Calculated properties

B at the Cu/TiN coincidence phase boundary with (111) planes facing each other and N-terminated TiN, on the most strongly compressed Cu site, 0.66 nm²/solute, 4:3 matched surface cells, rotated 30°, TiN strained by -2.4%/-2.4% by r2SCAN meta-GGA (remark: not checked against measurements; an idealized interface, with no sites tried inside the TiN) → segregation energy from an interstitial site in bulk Cu (negative if bound) -1.14 eV
Y in place of Al at the 180° domain wall on (21-30) in wurtzite AlN, an IDB* with a kink every 2½ cells, whose step moves those kinks, at +4% biaxial strain across the polar axis, charge 0, one defect per 83 Å² of wall by r2SCAN on r2SCAN+rVV10 geometries (remark: not checked against measurements) → binding energy to the wall (positive if they attract) 0.179 eV, size of its energy difference between the two domains 0.000 eV
cleavage of the NbBr–Br bond in gas-phase NbBr<sub>2</sub> by PBE0-D3(BJ)//ωB97X-D3(BJ) (remark: not checked against measurements) → bond dissociation energy at 0 K 4.29 eV
amorphous Al<sub>2</sub>O<sub>3</sub> with 7.2 OH/nm², reaction [C6H13S]* + MoCl5 → Cl* + [C6H13S]MoCl4 at a full inhibitor layer of hexanethiol (bound by HexSH + OH* → C6H13S* + H2O; 4.5 per nm²), 1.11 nm² surface unit cell by optB88-vdW//r2SCAN+rVV10 (remark: not checked against measurements; from a constrained structure, not a true saddle; one patch of a glass that a learned potential made; the slab has a lower form; the top may be a constrained point on the way into the layer) → transition-state energy (relative to the separated reactants) 0.05 eV
diamond cubic Si (Fd-3m), vacancy of Si next to interstitial Cl, in its lowest form at each charge by HSE06 hybrid DFT (remark: the spin is unsure) → lowest principal value of the elastic dipole (positive if it expands the crystal) (charge +1, Fermi level at the valence band top) 2.5 eV, middle principal value of the elastic dipole (positive if it expands the crystal) (charge +1, Fermi level at the valence band top) 7.5 eV, highest principal value of the elastic dipole (positive if it expands the crystal) (charge +1, Fermi level at the valence band top) 9.8 eV
atomic Cl adsorbed on bare amorphous InGaZnO4, coverage 0.86 per nm² by r2SCAN+rVV10 (remark: the gap nearly closes, so it's sensitive to the cell and method; one small patch, and a learned potential made the glass) → net Bader charge on the adsorbate -0.61 e, vacuum level shift on adsorption 0.16 eV, magnitude of the adsorbate's Hirshfeld spin moment 0.00 μB
monoclinic ZrO<sub>2</sub> (P21/c) alloyed with Si and Sn at 6.25% and 6.25% of the metal sites, respectively, fully relaxed Zr<sub>28</sub>Si<sub>2</sub>Sn<sub>2</sub>O<sub>64</sub> supercell, one special quasi-random structure by r2SCAN+rVV10 (remark: the monoclinic phase is strongly distorted; a more distorted form of the stress-free monoclinic phase is lower) → effective coordination number of Si 4.8, mean bond length of Si 1.774 Å, effective coordination number of Zr 6.3, mean bond length of Zr 2.124 Å, effective coordination number of Sn 6.2, mean bond length of Sn 2.089 Å
OH-terminated SiO<sub>2</sub>(101) (α-cristobalite, single silanols, 4.9 OH nm⁻²), etch step (*O)3TiF + HF(g) → (*O)2TiF2···*OH (HF adding across the Ti-O back bond; Ti in place of the reacting Si atom), 1.63 nm² supercell by r2SCAN+rVV10 (remark: this method missed its lab check on barriers) → activation barrier (from the adsorbed state) 0.32 eV, transition-state energy (relative to the separated reactants) -0.19 eV, reverse barrier 0.43 eV, overall barrier (largest rise from any state to a later one) 0.32 eV
the reaction TaCp(CO)4(g) + 5/2 SiH2Cl2(g) → TaSi2(s) + 1/2 SiCl2(g) + 5/2 C2H2(g) + 4 CO(g) + 1/2 H2(g) + 4 HCl(g) by r2SCAN+rVV10//rev-vdW-DF2 (remark: this method missed its lab check, putting depositions too far uphill) → electronic reaction energy 12.13 eV, reaction free energy with each gas at 1 bar (200 °C) 6.12 eV, reaction free energy with each gas at 1 bar (300 °C) 4.99 eV, reaction free energy with each gas at 1 bar (400 °C) 3.85 eV
Ir(111)-(2×2)-O (θ = 1/4, fcc sites), C atom (bonded to 2 H and C, and to Ir of the surface; one of 2 alike) of intact adsorbed C2H4, surface concentration Γ = 0.98 nm⁻² by r2SCAN+rVV10 → bond length C-H 1.08 Å, bond length C-C 1.40 Å, bond length C-Ir (to the surface) 2.21 Å, height above the adsorbate-free surface's top heavy atom 1.1 Å
CuAu-ordered Ga<sub>0.5</sub>Al<sub>0.5</sub>As (P-4m2, tetragonal), carbon substituting for aluminum, atomically ordered alloy by r2SCAN meta-GGA → distance from the C atom to its nearest neighbour, As (charge +1) 2.10 Å, displacement of the C atom from the lattice site (charge +1) 0.01 Å, distance from the C atom to its nearest neighbour, As (charge 0) 2.14 Å, displacement of the C atom from the lattice site (charge 0) 0.01 Å, distance from the C atom to its nearest neighbour, As (charge -1) 2.00 Å, displacement of the C atom from the lattice site (charge -1) 1.15 Å
gaseous Sn(NMe2)2, name: bis(dimethylamido)tin by PBE0-D3(BJ)//ωB97X-D3(BJ) (remark: not checked against measurements) → vertical ionization energy 7.20 eV, adiabatic ionization energy 6.96 eV, vertical electron affinity 0.14 eV, adiabatic electron affinity 0.50 eV, anion vertical detachment energy 0.76 eV
gas-phase dissociation BCl2(Me-amd)⁻ → BCl(Me-amd)⁻ + Cl, Me-amd: N,N'-dimethylacetamidinato by ωB97M-V//ωB97X-D3(BJ) (remark: not checked against measurements) → dissociation energy at 0 K 4.08 eV
wurtzite ZnO with 8.33% Mg on the cation sublattice, σ = 0, monodomain, single SQS configuration, Zn<sub>44</sub>Mg<sub>4</sub>O<sub>48</sub> by r2SCAN+rVV10 (remark: this method missed its lab check) → piezoelectric constant d33 13.1 pm/V, piezoelectric constant d31 -6.4 pm/V, piezoelectric constant d15 -13.7 pm/V, piezoelectric constant d33,f of a clamped film (along c) 6.22 pm/V
clean CoSi<sub>2</sub>(111) surface with Si–Co–Si trilayer termination, N atom (bonded to 2 C and Hf, and to Si of the surface; one of 3 alike) of intact adsorbed HfCp(NMe2)3, surface concentration Γ = 0.91 nm⁻² by r2SCAN on r2SCAN+rVV10 geometries → Bader charge of N (ground state) -1.50 e, Bader charge of N (with the core hole, counting its charge) -1.32 e, adsorbate's gain of Bader electrons with the core hole (which overstates the charge transfer) 0.56, range of the initial-state N 1s shifts over the like atoms (highest less lowest) 0.05 eV
gaseous AlH(NiPr2), name: (diisopropylamido)hydridoaluminium by ωB97M-V//ωB97X-D3(BJ) → change in the cation's energy on relaxing from the neutral's geometry -1.37 eV, change in the anion's energy on relaxing from the neutral's geometry -0.47 eV
β-silicon nitride, vanadium substituting for silicon, energetically preferred configuration in each charge state by DD-r2SCAN (remark: the supercell may bias an open shell's anisotropy; not checked against measurements) → lowest principal value of the elastic dipole (positive if it expands the crystal) (charge -1, Fermi level at the valence band top) 9.1 eV, middle principal value of the elastic dipole (positive if it expands the crystal) (charge -1, Fermi level at the valence band top) 16.2 eV, highest principal value of the elastic dipole (positive if it expands the crystal) (charge -1, Fermi level at the valence band top) 18.4 eV
SiI<sub>3</sub>(ads) on IrSi(011) (b < a < c setting) with outermost Si layer by r2SCAN+rVV10//rev-vdW-DF2 (remark: the same calculation in rev-vdW-DF2 missed its lab check; some starts fell apart, so it may be short-lived) → formation energy (against HI(g), SiH4(g) and H2(g)) -4.35 eV
aluminum (Fm-3m, cubic), Ti_Al + O_i defect complex, 3.48 Å pair in a 108-site cell, 2 host atoms common to both first shells, O–Al coordination number 4 by RPBE on rescaled r2SCAN geometries (remark: not checked against measurements; takes r2SCAN's k-mesh correction, which is too large for this functional; the interaction reaches far, so further shells and periodic images may matter) → binding energy (positive if they attract) -0.063 eV
hydroxylated monoclinic HfO2(-111), with 2.3 terminal OH and 2.3 bridging OH per nm², band of the skeletal bend at C bonded to Mo and O (mixed with the skeletal bend at Mo bonded to five C and O; skeletal bend at O bonded to C and Hf; the highest in wavenumber of 3 such; 2 modes per cell) at the reacting site after the step Mo(CO)6 → Mo(CO)5* + CO, 1.3 nm² cell by DFT (PBEsol) (remark: not checked against measurements; the product may have lower forms; rough, from few k-points) → infrared intensity (per cell, summed over both in-plane directions) 36 km/mol
the gas-phase reaction SiH3(NMe2) → SiH(NMe2) + H2 by ωB97M(2)//PBE0-D3(BJ) → reaction enthalpy at 298 K 147.0 kJ/mol
rutile-structured TiO<sub>2</sub>, (001) film at 50% of the full misfit strain on IrO<sub>2</sub>, space group P42/mnm by DFT-LDA (remark: not checked against measurements) → strain energy relative to the stress-free cell 11.3 meV per formula unit, mean in-plane stress (positive if tensile) -5.1 GPa, imposed biaxial strain (positive if tensile) -1.23 %
CuAu-I ordered In<sub>0.5</sub>Ga<sub>0.5</sub>As, arsenic antisite on the indium site, ordered alloy, ground-state structure in each charge state by DD-r2SCAN (remark: not checked against measurements) → lowest principal value of the elastic dipole (positive if it expands the crystal) (charge +1, Fermi level at the valence band top) -2.3 eV, middle principal value of the elastic dipole (positive if it expands the crystal) (charge +1, Fermi level at the valence band top) 0.3 eV, highest principal value of the elastic dipole (positive if it expands the crystal) (charge +1, Fermi level at the valence band top) 0.3 eV
M-phase (P21/c) ZrO<sub>2</sub> (011) film with 8 layers of metal ions and vacuum on both sides, F substituted for O at 2 F per O, 2 O replaced per 38 Å² on each face by r2SCAN+rVV10 (remark: not checked against measurements) → surface energy (mean of both faces, relative to the crystal and free HF and H2O at 0 K) -0.4 J/m², energy relative to the bulk monoclinic (P21/c) phase and free HF and H2O at 0 K -111.6 meV per cation, energy change from the bare film (per O replaced by 2 F, taking up HF and giving off H2O, negative if favorable) -2.579 eV, magnitude of the difference between its faces' vacuum levels 0.01 eV, change in ionisation energy from the bare film (from the bulk band edge, mean of both faces) 3.28 eV
*AlBrCl2 → *AlCl2 + *Br on Al3Ta(110) (Al-terminated) by r2SCAN+rVV10//rev-vdW-DF2 (remark: the same calculation in rev-vdW-DF2 missed its lab check) → activation barrier from the adsorbed reactant 0.57 eV, energy of the transition state relative to the gas-phase reactant -1.92 eV
SiH<sub>4</sub>* + Br* → SiH<sub>3</sub>* + HBr* on the Si-terminated C49-TiSi<sub>2</sub>(021) surface (lattice parameters a < c < b) by optB88-vdW//rev-vdW-DF2 (remark: the same calculation in rev-vdW-DF2 missed its lab check; DFT didn't follow the whole path) → activation barrier from the separately adsorbed reactants 0.96 eV
amorphous multicomponent oxide with In, Ga and Zn cations in a mole ratio of 1:1:2, O atom (neighbours Ga at 1.82 Å (which has 4 O), Ga at 1.86 Å (4 O), Ga at 2.26 Å (6 O); 3.68 Å from the defect) at an O vacancy holding one H (charge +1; as H on metal; the missing O was bonded to 1 In and 2 Zn; nearest metals Zn at 1.8 Å, In at 2.0 Å, Zn at 2.8 Å, Zn at 2.9 Å and Zn at 3.0 Å) by r2SCAN meta-GGA (remark: not checked against measurements; a learned potential made the glass; without the cell's charged background, about 0.2 eV higher per unit of positive charge; with the core hole its sign may differ) → initial-state O 1s binding-energy shift (relative to its element's mean in the defect-free film) 0.10 eV, initial-state O 1s binding-energy shift (relative to the same atom without the defect) -0.55 eV
amorphous AlOF, reaction Al(NH3)* + NH3(g) → Al(NH3)2* at a top Al atom (originally bonded to 4 F and 2 O), in a rebuilt form of the surface, 1.39 nm² cell by ωB97M-V//r2SCAN+rVV10 (remark: not checked against measurements; a state may be metastable; one site of one small amorphous model) → reaction energy of the ligand's uptake -0.23 eV
process SiHF<sub>2</sub>Cl(g) + e⁻ → SiHFCl(g) + F⁺(g) + 2e⁻ by PBE0-D3(BJ)//ωB97X-D3(BJ) (remark: not checked against measurements) → thermochemical threshold energy at 0 K 23.98 eV
H/Rh(100) penetration TS, between the most favorable site in the first 2.15 Å below the surface and the most favorable one 2.15–4.3 Å down, 1.7 H atoms/nm² by rev-vdW-DF2 → vibrational frequency of H in the fixed host (lower of two modes across the path) 1537 cm⁻¹, vibrational frequency of H in the fixed host (higher of two modes across the path) 1610 cm⁻¹
Zr-doped monoclinic HfO<sub>2</sub> (P21/c, 75% of cation sites) with the dopants successively filling adjacent cation planes perpendicular to the a axis of the polar phase, Zr<sub>24</sub>Hf<sub>8</sub>O<sub>64</sub> supercell, cell shape and volume relaxed to zero stress by HSE06 hybrid DFT → mean static permittivity (at fixed strain) 18.7, lowest principal static permittivity (at fixed strain) 15.7, middle principal static permittivity (at fixed strain) 19.3, highest principal static permittivity (at fixed strain) 21.0
reactant complex of the gas-phase protolysis Ru(EtCp)(dmpd) + HCl → Ru(dmpd)Cl + EtCpH, singlet; EtCpH: 1-ethylcyclopentadiene, dmpd: 2,4-dimethylpentadienyl by r2SCAN-D4//ωB97X-D3(BJ) (remark: not checked against measurements) → enthalpy at 298 K relative to the separated reactants -34.1 kJ/mol